Simulation summary

DFT-r2SCAN run on Bi2Mo3O12 (P21/c), at 300 K finished: intragranular κ_lat along the a axis (grain size 100 nm) = 0.84 W/mK, b-axis lattice thermal conductivity of a single 100 nm grain = 0.78 W/mK, intragranular κ_lat along the c axis (grain size 100 nm) = 0.66 W/mK